Relaxed structures from a DFT study of the aqueous cleavage of the Si-O bond of Si(OH)3-OTi(OH)3 (a cluster model of a silicate of Ti) by F⁻; 3 further explicit waters

They can include metastable forms and fragments. Learned potentials proposed many of the starting structures.

An intermediate (1 F, 12 H, 10 O, 1 Si and 1 Ti atoms, charge -1, singlet), relaxed in B3LYP-D4 in a continuum of water:
25
pbc="F F F"
O -2.134 0.379 -0.933
Ti -0.657 1.255 -0.202
O -0.855 1.848 1.54
O 0.477 2.218 -1.369
O 0.34 -0.183 0.012
Si 0.581 -1.895 -0.035
O 1.958 -1.694 -0.987
O 0.721 -1.941 1.649
O -0.927 -2.114 -0.759
F 0.832 -3.634 -0.074
O 0.257 0.099 3.362
O 2.48 0.628 -2.433
O -2.005 3.127 -0.553
H -1.934 -0.583 -0.981
H -0.479 1.26 2.241
H 0.253 3.121 -1.638
H 2.387 -2.524 -1.238
H 0.877 -2.825 2.009
H -1.156 -3.037 -0.94
H 0.42 -0.672 2.76
H -0.393 -0.218 4.007
H 1.793 1.25 -2.099
H 2.312 -0.201 -1.931
H -2.376 3.191 -1.447
H -2.773 3.145 0.04

The reactants' complex (1 F, 12 H, 10 O, 1 Si and 1 Ti atoms, charge -1, singlet), relaxed in B3LYP-D4 in a continuum of water:
25
pbc="F F F"
O 1.307 1.892 -0.559
Ti 0.831 0.813 0.926
O 2.579 0.411 1.45
O 0.469 2.042 2.242
O -0.911 0.559 0.296
Si -2.208 -0.033 -0.475
O -2.079 0.236 -2.086
O -3.598 0.759 -0.073
O -2.431 -1.611 -0.112
F -0.297 -2.814 0.583
O 1.327 -1.128 -0.586
O 0.518 0.555 -2.754
O 0.282 -0.963 2.226
H 0.857 1.167 -2.047
H 3.043 -0.397 1.183
H 1.175 2.371 2.822
H -1.158 0.367 -2.429
H -3.989 0.552 0.788
H -1.614 -2.136 0.15
H 1.039 -0.859 -1.477
H 0.719 -1.855 -0.289
H 2.231 2.184 -0.604
H 0.843 0.898 -3.599
H 0.033 -1.759 1.658
H 1.032 -1.25 2.769
